{"formula": "nickel palladium germanide (NiPd₃Ge₄)", "sg": "No. 9", "xc": "DFT (r2SCAN)", "heat of formation [eV atom⁻¹]": -0.4}
{"formula": "calcium gold copper phosphide (Ca₂AuCuP₂)", "sg": "No. 187", "case": "neutral Au antisite on the Ca site, supercell of 24 atoms", "xc": "rev-vdW-DF2", "remark": "doubtful: the average over energy may be far from the value at the Fermi level itself, and can even change the other way", "DOS within ~0.4 eV of EF [states/eV per atom]": 0.127}
{"formula": "VMoS2Te2", "sg": "Cm", "xc": "rev-vdW-DF2", "atomic volume [Å^3/atom]": 21}
{"formula": "HfPt₄S₄Se₆", "sg": "No. 12", "xc": "MGGAC", "computed largest energy gap near the Fermi level [eV]": 0.736, "computed highest occupied to lowest unoccupied eigenvalue gap [eV]": 0.736}
{"formula": "tantalum nickel silicide (TaNiSi)", "sg": "No. 216", "xc": "DFT (r2SCAN)", "unit-cell edge length a [Å]": 5.630, "mass per unit volume [g/cc]": 9.965, "average nearest-neighbor distance [Å]": 2.438, "average distance d_avg from Ni to the 8 nearest atoms [Å]": 2.438}
{"formula": "Ta₂AlC MAX phase", "case": "Hg dopant on an Al site, 1/8 substitution", "xc": "DFT (r2SCAN)", "DOS within ~0.4 eV of EF [states/eV per atom]": 0.313}
{"formula": "rhodium silicide (RhSi₂)", "sg": "No. 12", "case": "Pd dopant on a Rh site (site 2 of 2), 1/12 substitution", "xc": "DFT (r2SCAN)", "energy of substitution [eV]": 0.8}
{"formula": "AlB₂P₃", "sg": "No. 186", "xc": "DD-r2SCANH", "computed largest energy gap near the Fermi level [eV]": 0.952, "computed highest occupied to lowest unoccupied eigenvalue gap [eV]": 0.952}
{"formula": "Rb₄Al₃InBi₄H₄", "sg": "No. 156", "xc": "MACE-MPA-0 (machine-learned potential)", "compression modulus [GPa]": 20}
{"formula": "Ca-Rh-Ni-Ga compound Ca₂Rh₃NiGa₄", "sg": "No. 115", "case": "neutral Ca self-interstitial, supercell of 30 atoms", "xc": "r2SCAN+SOC", "DOS within ~0.4 eV of EF [states/eV per atom]": 0.407}
{"formula": "Ca₂SCl₂", "sg": "No. 166", "xc": "r2SCAN+D3(BJ)", "elastic constant C44 [GPa]": 8.08, "polycrystalline Poisson's ratio ν (Hill average)": 0.257}
{"formula": "Fe-Pd-Ni compound Fe₃Pd₄Ni", "sg": "No. 12", "xc": "TM", "DOS within ~0.4 eV of EF [states/eV per atom]": 0.801, "spin polarisation near the Fermi level [%]": -60.87, "maximum local spin moment [μ_B]": 3.213}